{"compound": "Al(CH3CH(CH2)CH3)2(Me-amd) adsorbed on Al-terminated θ-CuAl2(001)", "system": "Me-amd: N,N'-dimethylacetamidinate", "method": "rev-vdW-DF2", "remark": "this method missed its lab check on binding energies", "harmonic free energy of adsorption at 10 Pa (200 °C) [eV]": -0.19, "harmonic free energy of adsorption at 10 Pa (300 °C) [eV]": 0.18}
{"compound": "Si2N2O", "system": "Si primary knock-on atom (PKA), sinoite, lattice a > b > c, PKA coordinated by 3 N + 1 O, 200 atoms, T = 0 K, launched ≈3° off [100], 59° off the direction to a bonded neighbour, its line missing the N atom 0.9 Å ahead by 1.5 Å", "method": "r²SCAN molecular dynamics", "remark": "this method missed its lab check in oxides; a lower window of damage may have been missed", "threshold displacement energy (for any lasting damage) [eV]": 49.1, "threshold displacement energy (for a Frenkel pair, not necessarily of the struck atom) [eV]": 49.1}
{"compound": "a-GaZnO (Ga:Zn = 1:1)", "system": "Zn atom (bonded to 3 O and 1 H; to 3 O without the defect; 1.64 Å from the defect) at interstitial H (charge -1; as H on metal; nearest metals Zn at 1.6 Å, Zn at 1.6 Å, Ga at 2.7 Å, Ga at 3.0 Å and Ga at 3.4 Å)", "method": "r2SCAN", "remark": "such values missed their lab check; a learned potential made the glass; usually not the lowest form at this charge; includes a lasting rearrangement of the glass", "quadrupole coupling C_Q of ⁶⁷Zn [MHz]": -23.6, "field-gradient asymmetry η": 0.82}
{"compound": "α-cristobalite SiO2(101) slab with single (Q3) silanols at a coverage of 4.9 nm⁻²", "system": "C atom (in C5H5O3Ru; bonded to H, O and 2 C; one of 2 alike) of the adsorbed product of the step O-Ru(C5H5)* + O3 → O-Ru(C5H5O3)* (earlier: RuCp2 binds at O-H and loses Cp as CpH), coverage = 0.61/nm2", "method": "PBEsol ΔSCF on r²SCAN+rVV10 geometries", "remark": "not checked against measurements; the product may have lower forms", "core-level C 1s binding-energy shift (relative to C bonded to H, 2 C and Ru in gaseous RuCp2) [eV]": 1.78}
{"compound": "α-Al2O3", "space_group": "R-3c", "system": "complex of Zr incorporated on the Al sublattice and La incorporated on the Al sublattice, charge -1, spin 1, about C1 symmetry, nucleus: La with 8 O at 2.16 to 3.06 Å, part of the defect, 2.79 Å from the atom with the most spin", "method": "HSE06", "remark": "hardly checked against measurements for such a metal; the orbital term is left out, and may be large; the isotropic part lacks core polarization", "principal ¹³⁹La hyperfine value (smallest in size) [MHz]": 31.8, "principal ¹³⁹La hyperfine value (middle in size) [MHz]": 34.7, "principal ¹³⁹La hyperfine value (largest in size) [MHz]": 71.9}
{"compound": "Al grain-boundary diffusion in the (10-11)[1-210] symmetric tilt GB of HCP Ru", "method": "RPBE", "remark": "the same calculation in r2SCAN missed its lab check", "migration barrier of the pair of substitutional Al and a vacancy on Ru sites (along [1-210]) [eV]": 1.75, "migration barrier of the pair of substitutional Al and a vacancy on Ru sites (along [10-1-2]) [eV]": 2.33}
{"compound": "ZnO", "system": "interstitial Ni (Ni_i) diffusion, path: the lowest for long-range travel within one plane, charge +2", "method": "r2SCAN", "remark": "a rival form or path lies close; the supercell may bias an open shell's anisotropy; not checked against measurements", "slope of the migration barrier with tensile biaxial strain in the (001) plane [meV/%]": -41, "slope of the migration barrier with tensile strain under uniaxial stress along [100] (minimum over orientations) [meV/%]": -24, "slope of the migration barrier with tensile strain under uniaxial stress along [100] (maximum over orientations) [meV/%]": 8}
{"compound": "near-interface H_i at the GaN(1-100)/Si3N4 interface", "system": "depth 2.2 Å in GaN from interface 2, N-bonded (1) at charge +1, Ga-bonded (3) at charge -1", "method": "HSE06", "remark": "one site in one model; its rebonding leaves an atom further out short of a bond; the defect moves or rebonds away from this site; the H stays a proton, with its electrons on the stack's own atoms; this method missed its lab check", "isotropic Ga-69 hyperfine coupling of the atom with the most spin (charge state 0) [MHz]": 3219.6}
{"compound": "one zirconium atom on free-standing monolayer 1H-MoSe2 with a vacancy of one molybdenum and three of its selenium neighbours (cut from the upper face)", "system": "as adsorbed, incident from above, supercell with 77 atoms in the sheet", "method": "r²SCAN+rVV10", "highest filled level relative to the vacuum (on the atom's side) [eV]": -5.37, "lowest empty level relative to the vacuum (on the atom's side) [eV]": -4.85}
{"compound": "m-WO3(001), clean before modification, with 3.7 O nm⁻² converted to 2 Br each", "system": "reaction O(surface) + Br2(g) → 2 Br(surface) + 1/2 O2(g), surface unit cell of 1.08 nm²", "method": "r²SCAN+rVV10", "remark": "not checked against measurements", "mean reaction energy (from zero up to this coverage) [eV]": 0.55}
{"compound": "MgZn3Se4", "space_group": "P-43m", "system": "Fe in an interstitial position, ordered alloy, under the most favorable growth conditions for the defect, Δμ_Fe = 0 eV relative to the elemental phase", "method": "r²SCAN with HSE06 band edges", "remark": "a lower state may be missing; not checked against measurements", "formation energy with Fermi level at valence band top (charge +2) [eV]": -0.35, "formation energy with Fermi level at valence band top (charge +1) [eV]": 0.71, "formation energy with Fermi level at valence band top (charge 0) [eV]": 3.25, "formation energy with Fermi level at valence band top (charge -1) [eV]": 6.54, "formation energy with Fermi level in mid gap [eV]": 2.03}
{"compound": "HfZrO4", "space_group": "Pc", "system": "vacancy of O next to interstitial H, on the O site with 2 Hf + 2 Zr neighbours at a mean 2.19 Å, net spin 1 μB at charge 0 and 0 μB at charge -1, in a metastable form at charge 0", "method": "DD-r²SCAN", "remark": "one charge is never the lowest (negative U); such values missed their lab check", "vertical emission energy if radiative (electron capture at charge 0) [eV]": 0.19, "vertical photoionization energy (electron release from charge -1) [eV]": 2.24}
{"compound": "a regular Si-O bond near the interface of SiO2 on GaN(1-100)", "system": "1.3 Å into the amorphous SiO2 from interface 1, total charge 0, reaction: among the atoms of Si-O + a free H atom, a step that forms O-H", "method": "r2SCAN", "remark": "one path at one site in one model; a more direct path may be much lower; not checked against measurements", "forward barrier [eV]": 0.92}
{"compound": "(01-12) surface of InF3", "system": "ligand transfer F* + GaCl3 → Cl* + GaFCl2, which hands Cl to a top In atom (originally bonded to 6 F), surface unit cell of 1.17 nm²", "method": "transition-state theory on rev-vdW-DF2//r²SCAN+rVV10", "remark": "r2SCAN+rVV10 missed its lab check on barriers; a higher saddle may lie on the way; the products lie above the transition state", "log10 of the rate constant of crossing the barrier in s⁻¹ (from the adsorbed state, 150 °C)": 2.8, "log10 of the rate constant of crossing the barrier in s⁻¹ (from the adsorbed state, 250 °C)": 4.5, "log10 of the rate constant of crossing the barrier in s⁻¹ (from the adsorbed state, 350 °C)": 5.6}
{"compound": "single titanium adatom at the B-type step edge, with its triangular microfacet, on gold (111)", "method": "r²SCAN+rVV10", "remark": "this method missed its lab check on barriers; a lower site may have been missed; the adatom is metastable, as it's lower once it enters or rearranges the surface", "hopping barrier on the upper terrace [eV]": 0.143, "hopping barrier along the step's foot [eV]": 0.370, "barrier for descending the step by a hop, from its upper edge [eV]": 0.501, "Ehrlich-Schwoebel barrier by a hop (descent saddle less terrace saddle) [eV]": 0.357}
{"compound": "F on O's site in amorphous In-Ga-Zn oxide (In:Ga:Zn = 5:1:3)", "system": "at an O site originally bonded to Ga at 1.92 Å, Zn at 2.14 Å, In at 2.26 Å, In at 2.28 Å", "method": "HSE06 (relaxed in HSE06)", "remark": "a learned potential made the glass; not checked against measurements; one site in one model", "Fermi level, counted upwards from the conduction band minimum, at which the ion takes two electrons and parts into a neutral O vacancy and a distant ion (charge +1) [eV]": 0.90}
{"compound": "bilayer of GaSe-type In2SeTe (Se-In-In-Te from the bottom) in AbbA BaaB stacking", "system": "stacking notation starts at the bottom, capitals mark anions", "method": "r²SCAN+rVV10", "remark": "not checked against measurements", "calculated band gap [eV]": 1.24}
{"compound": "3C-SiC", "system": "Pt incorporated on the Si sublattice, spin state with total moment 0 μB for defect charge +2 and 1 μB for defect charge +1", "method": "DD-r²SCAN", "remark": "the same atoms are lower as another defect; such values missed their lab check", "emission width at 0 K (hole capture at charge +1) [eV]": 0.34}
{"compound": "Si2N2O on Si(001)", "system": "Si atom (bonded to 4 N at 1.69 to 1.89 Å; 2.8 Å from the defect's centre; 0.9 Å into the amorphous Si2N2O from the interface) at an N vacancy (charge +1; 3.2 Å into the amorphous Si2N2O from the interface) in a stack", "method": "HSE06 ΔSCF", "remark": "atoms' shifts narrowly missed their lab check; one small model of the interface; the frozen core made Si's shifts 12% too large in test molecules", "core-level Si 2p binding-energy shift (relative to the same atom without the defect) [eV]": 0.66}
{"compound": "Ni(CH2CHCH2)Cp adsorbed on Ni-terminated δ-Ni2Si(100) (axes b < a < c) precovered with 2.9 N(CH3)2 per nm²", "system": "1.05 nm² surface supercell", "method": "RPBE//rev-vdW-DF2", "remark": "the same calculation in rev-vdW-DF2 missed its lab check on clean surfaces; it binds differently on the clean surface", "change in adsorption energy from the clean surface (positive if weaker) [eV]": 2.78}
{"compound": "3-atom indium cluster supported on β-Si3N4(10-10) bearing 4.5 NH2 and 4.5 NH per square nanometre", "system": "lowest total energy among the structures sampled, no cluster-surface reaction", "method": "PBEsol", "remark": "the same calculation in r2SCAN+rVV10 missed its lab check; the flat form isn't level", "binding energy per atom against isolated adatoms (positive if bound) [eV]": 0.77, "binding energy per atom against free atoms (positive if bound) [eV]": 1.54}
{"compound": "bare Ir(111)", "system": "band of the C-C stretch of CH bonded to two C and Ru (the lower in wavenumber of 2 such; one mode per cell) at the reacting site after the step RuCp2 → Ru(C5H5)* + C5H5*, 1.0 nm² cell", "method": "r²SCAN+rVV10", "remark": "the product may have lower forms", "mean length of the stretching bonds [Å]": 1.426, "Cartesian force constant between the bond's two atoms (along the bond) [eV/Å²]": 28.1}
{"compound": "CaMgSi2O6 with an amorphous structure", "system": "reaction Si-O + NH3 → Si-NH2 + H-O of one molecule with one Si-O bond, attack at Si 4-fold coordinated by O, leaving O linked to 1 Si and 2 Mg at 113° and 125° to the reacting bond, one 1.65 Å bond chosen for low product energy", "method": "r²SCAN+rVV10", "remark": "not checked against measurements; a learned potential made the glass; other bonds change too; the search is unsure in glasses with a metal", "energy of the molecule beside the bond before it reacts (relative to the free gas and the empty glass) [eV]": -0.17}
{"compound": "HfO2", "space_group": "Pca21", "system": "Si on Hf's site next to a vacancy of O, charge +2, at a 3-fold site of O, C1 symmetry, local vibrational mode: the highest of 2, mainly a stretch of O-Si", "method": "HSE06 at r²SCAN's lattice", "remark": "its lab check passed, but had no case like this; the structure may be metastable in r2SCAN", "harmonic wavenumber [cm-1]": 844}